According to r²SCAN, TbSb (terbium monoantimonide) [Fm-3m] has a formation energy of -1.41 eV per atom.
At the r²SCAN level, Mn4Fe2Ga3 [I4/mmm] shows a density of 7.27 g/cm³, an energy above competing phases of 83 meV/atom, a cohesive energy of 3.51 eV/atom and a states at Fermi level of 0.47 per eV per atom.
According to r²SCAN, a (10-1)-oriented Zr6ON5 surface [C2/m] has a work function of 2.07 eV.
At the r²SCAN level, CaRhAl [Pbcm] shows a spread of the superconducting gap over the Fermi surface in r2SCAN, with any correction for spin-orbit coupling of 66 %, a London penetration depth without defects in r2SCAN, with any correction for spin-orbit coupling of 76 nm, a coherence length without defects in r2SCAN, with any correction for spin-orbit coupling of 155 nm, a product of λ and the phonons' mean square energy of 195 meV² and a logarithmic mean energy of the phonons that couple in r2SCAN, with any correction for spin-orbit coupling of 13.7 meV.